DFT (r2SCAN) predicts that the neutral Nᵢ defect in anti-rutile dititanium nitride (24-atom cell) has an average DOS within approximately ±0.4 eV of the Fermi level of 0.436 states/eV per atom. PW91 predicts that the S_O defect in a sheet of H₃OCl (1 in 4) (remark: doubtful) has a valence band maximum below the vacuum level of 7.80 eV. Stillinger-Weber (force field) predicts that Cd₂HgZn₂Se₃S₂ (space group Cm, No. 8) has a Voigt–Reuss–Hill shear modulus of 31.56 GPa, an isotropic Young's modulus in the Voigt–Reuss–Hill (VRH) scheme of 81.58 GPa, a maximum phonon frequency at Γ (simulation cell) of 433.6 cm^-1 and a mixing energy relative to Cd₂HgZn₂S₅ and Cd₂HgZn₂Se₅ in the Cm structure of 3.821 meV per atom. DFT-PBE predicts that the (100) facet of ordered Si₁.₅Ge₀.₅C (space group I-4m2, No. 119) (8.2 Å film) has a specific surface energy of 1.13 J/m^2. DFT-PBE predicts that the Cl_O defect (site 4 of 4) in ordered Ge₀.₂₅Si₀.₇₅O₂ (space group Pmmm, No. 47) (12.5% Cl) has a cell parameter a of 2.771 Å, a lattice constant c of 6.266 Å, a doped-site bond distance d_avg, averaged over the 3 nearest neighbours of 2.439 Å and a change in cell volume per atom of 38.79 %. rSCAN gives TiTaVSi₆ (space group P2, No. 3) an average DOS within approximately ±0.4 eV of the Fermi level of 0.296 states/eV per atom. DFT (LDA) predicts that the (11-20) facet of ordered ZnS₀.₅Te₀.₅ (space group R3m, No. 160) (4.0 Å film) has a valence band maximum below the vacuum level of 5.97 eV. DFT (r2SCAN) predicts that alpha-quartz beryllium difluoride (remark: doubtful: two programs disagree under PBEsol) has a cell parameter a of 4.669 Å. In the lab, BeF2 (P3121) shows a = 4.739, c = 5.179 Å (trigonal, α-quartz type). vdW-DF-C09 predicts that ScZnInO₄ (space group R3m, No. 160) has a computed maximum gap around the Fermi energy of 1.837 eV and a computed HOMO-LUMO gap of 1.837 eV. optB88-vdW predicts that the (010) surface of MgCd3O4 (space group Amm2) (13.0 Å film) has an electron affinity χ of 5.22 eV. PW91 predicts that Y2Zr2O7 (space group Fd-3m) (remark: doubtful: it includes the strain energy of another functional's geometry) has a formation energy of -3.59 eV per atom. As measured, Y2Zr2O7 (Fm-3m) has a formation enthalpy of -985.18 kcal/mol (298 K). DFT (r2SCAN) predicts that the (100) facet of CoNi₆ (space group C2/m, No. 12) (14.9 Å film) has a magnetic moment of 0.88 μB/atom. revPBE predicts that RhCuAl4 (space group I422) (remark: doubtful: it includes the strain energy of another functional's geometry) has a formation energy of -0.41 eV per atom. DFT-PBE gives the (001) facet of FeSi-type manganese silicide (4.5 Å film) an average DOS within approximately ±0.2 eV of the Fermi level of 0.635 states/eV per atom, a spin polarisation in the vicinity of the Fermi level of -19.54 % and a largest atomic spin magnetic moment of 2.740 μ_B. DFT (LDA) gives the (111) facet of fcc copper (12.4 Å film) (remark: doubtful: it includes the strain energy of another functional's geometry) a specific surface energy of 1.76 J/m^2. In experiments on Cu (Fm-3m), the mean surface energy is 1.725 J/m². TPSS gives the F_O defect (6-fold site) in Ba₂CaMoO₆ (space group I4/m, No. 87) (8.33% F) a computed maximum gap around the Fermi energy of 2.565 eV and a computed HOMO-LUMO gap of 0.000 eV.